According to r²SCAN-D4//ωB97X-D3(BJ), the gas-phase dissociative ionization e⁻ + ScCl3(NCMe) → ScCl3⁺ + MeCN + 2 e⁻ (NCMe: acetonitrile) (remark: not checked against measurements) has a thermochemical onset at 0 K of 12.04 eV. According to CCSD(T)//ωB97X-D3(BJ), the TiCl3⁺ + NH2 + 2e⁻ channel in electron ionization of gas-phase TiCl3(NH2) (remark: not checked against measurements; some of this molecule's thresholds have a large triples correction) has a thermochemical onset at 0 K of 12.40 eV. At the PBE0-D3(BJ)//ωB97X-D3(BJ) level, the gas-phase dissociative ionization e⁻ + EtCHO → C2H5 + HCO⁺ + 2 e⁻ (parent molecule: propanal) shows a thermochemical onset at 0 K of 11.88 eV. At the B2GP-PLYP-D3(BJ)//ωB97X-D3(BJ) level, electron-impact dissociative attachment of TaF2 gas forming TaF and F⁻ (remark: not checked against measurements; a ground state's spin is unsure; spin-contaminated) shows a thermochemical onset at 0 K of 3.25 eV. At the PBE0-D3(BJ)//ωB97X-D3(BJ) level, the gas-phase dissociative ionization e⁻ + Ga(NHMe)3 → Ga(NHMe)2 + NHMe⁺ (rearranged) + 2 e⁻ (remark: not checked against measurements) shows a thermochemical onset at 0 K of 9.43 eV. According to CCSD(T)//ωB97X-D3(BJ), the electron-induced loss of a singly charged fluorine cation from gas-phase MoF2Cl leaving neutral MoFCl and 2 free electrons (remark: not checked against measurements) has a thermochemical onset at 0 K of 22.64 eV. According to B2GP-PLYP-D3(BJ)//ωB97X-D3(BJ), the gas-phase dissociative ionization e⁻ + Zn(OEt) → Zn⁺ + OEt + 2 e⁻ (remark: not checked against measurements; a structure keeps a stray imaginary mode) has a thermochemical onset at 0 K of 10.49 eV. According to CCSD(T)//ωB97X-D3(BJ), the gas-phase ion-pair formation e⁻ + ReO3(NH2) → ReO3⁻ + NH2⁺ + e⁻ (remark: not checked against measurements; some of this molecule's thresholds have a large triples correction) has a thermochemical onset at 0 K of 11.57 eV. According to r²SCAN-D4//ωB97X-D3(BJ), the gas-phase ion-pair formation e⁻ + RhMe(CO)4 → RhMe(CO)3⁻ + CO⁺ + e⁻ (remark: not checked against measurements) has a thermochemical onset at 0 K of 13.39 eV. At the B2GP-PLYP-D3(BJ)//ωB97X-D3(BJ) level, the electron-induced loss of a singly charged oxygen cation from gas-phase GaO(OH) leaving neutral Ga(OH) and 2 free electrons (remark: not checked against measurements) shows a thermochemical onset at 0 K of 16.92 eV. At the CCSD(T)//ωB97X-D3(BJ) level, the gas-phase dissociative ionization e⁻ + ZrCp(NH2) → ZrCp⁺ + NH2 + 2 e⁻ (remark: not checked against measurements) shows a thermochemical onset at 0 K of 9.94 eV. According to CCSD(T)//ωB97X-D3(BJ), the gas-phase dissociative electron attachment e⁻ + B(SiH3)Cl2 → BCl2 + SiH3⁻ (remark: not checked against measurements) has a thermochemical onset at 0 K of 2.29 eV. According to B2GP-PLYP-D3(BJ)//ωB97X-D3(BJ), the gas-phase dissociative electron attachment e⁻ + MeCHO → HCO⁻ + CH3 (parent molecule: acetaldehyde) (remark: not checked against measurements) has a thermochemical onset at 0 K of 3.27 eV. According to PBE0-D3(BJ)//ωB97X-D3(BJ), the dipolar dissociation (DD) channel e + SnCl3(OCH2CF3) → Cl⁻ + [SnCl2(OCH2CF3)]⁺ + e (gas phase, rearranged cation) (remark: not checked against measurements) has a thermochemical onset at 0 K of 8.17 eV. At the ωB97M-V//ωB97X-D3(BJ) level, non-resonant production of the Ru⁺/F⁻ ion pair by electron impact on gaseous RuF (remark: not checked against measurements; an atom's spin-orbit lowering may be too small) shows a thermochemical onset at 0 K of 8.10 eV. At the B2GP-PLYP-D3(BJ)//ωB97X-D3(BJ) level, the gas-phase ion-pair formation e⁻ + i-C3F7OCH3 → CH3OCFCF3⁺ + CF3⁻ + e⁻ (parent molecule: heptafluoroisopropyl methyl ether) (remark: not checked against measurements) shows a thermochemical onset at 0 K of 9.43 eV.